Q: What does dielectric-dependent PBE0 give for the 4H-SiC/a-Ta0.7Al0.3O2.2 interface (remark: a learned potential made the glass)?
A: The theoretical insulator gap is 6.086 eV.

Q: What does dielectric-dependent PBE0 give for the GaN/a-Be2Nd2O5 interface (remark: a learned potential made the glass; 4f levels left out)?
A: The theoretical insulator gap is 5.863 eV.

Q: What does dielectric-dependent PBE0 give for amorphous Ti0.7Zr0.3O2 on 4H-SiC (remark: a learned potential made the glass)?
A: The theoretical insulator gap is 4.611 eV.

Task: estimate the dielectric-dependent PBE0 result for the GaN/a-Ti0.6Nb0.4O2.2 interface (remark: a learned potential made the glass).
Answer: theoretical insulator gap 5.002 eV